r²SCAN+U gives SrNiTi2O6 in R3 a density ρ of 4.92 g/cm³.
r²SCAN predicts that RbCu4Se3 in P4/mmm has a volume per atom of 20.1 Å³ per atom.
r²SCAN+rVV10 predicts that NdAuBi2 in P4/nmm has an energy release (−ΔE) on reactive uptake of N2 of 1.02 eV per molecule.
PBEsol predicts that KAgCdTe2 in I-4m2 has a formation energy from the elements of -0.52 eV atom⁻¹.